First-principles data

| formula | space group | system | theory | D(E) averaged from about 0.4 eV below to about 0.4 eV above EF [states/eV per atom] |
|---|---|---|---|---|
| As₄NI | P3m1, No. 156 | - | rev-vdW-DF2 | 0.326 |
| Zr₆C₅N | C2/m, No. 12 | in the Ti₆C₅N lattice | r2SCAN meta-GGA | 0.157 |